Computed values

compound & symmetry & case & theory & remark & result \\
\hline
Ti$_2$AlO$_5$ & No. 63 & - & PBEsol & - & density of states within about 0.4 eV of the Fermi level 0.428 states/eV per atom \\
Ta$_5$Ru & No. 12 & (001) in-plane biaxial strain of -0.5% & WC & - & calculated band gap 0.00 eV \\
B$_4$P$_2$AsSb & No. 156 & - & GFN1-xTB (tight binding) & - & bulk modulus 151 GPa \\
Si$_2$SO$_3$ & No. 1 & P1 ordering, 42% unlike pairs & r2SCAN & - & formation energy -2.41 eV per atom \\
Cs2NaLi2Br5 & P1 & P1 order & CAM-B3LYP & doubtful: it includes the strain energy of another functional's geometry & energy relative to the C2/m order 3.111 meV/atom \\
CaGaAl & No. 194 & fixed CaGaSn cell & AM05 & - & density of states within about 0.4 eV of the Fermi level 0.490 states/eV per atom \\
ZrFe$_2$Ge & No. 225 & - & vdW-DF & - & lowest optical phonon at the zone centre (negative if imaginary) 190.1 cm⁻¹ \\
SrMnGa & No. 129 & - & PBEsol & - & density of states within about 0.2 eV of the Fermi level 0.790 states/eV per atom; spin polarisation near the Fermi level 10.22 %; shear modulus (Hill average) 22.75 GPa; Young's modulus (Hill average) 55.68 GPa; elastic constant C11 82.45 GPa; elastic constant C12 -4.14 GPa \\
HfAu$_2$ & No. 139 & P = 3 GPa & WC & without LO-TO splitting & highest zone-center phonon 156 cm⁻¹ \\
AgAlS2 & P3m1 & -0.5% uniaxial strain along [11-20] & r2SCAN & - & energy relative to the unstrained cell 0.167 meV/atom; uniaxial stress, positive in tension -0.578 GPa \\
RbLuTe$_2$ & No. 194 & - & r2SCAN & - & electron effective mass 0.47 electron masses \\
RuCo$_6$Ni & No. 123 & - & SOGGA & - & formation energy 0.09 eV per atom \\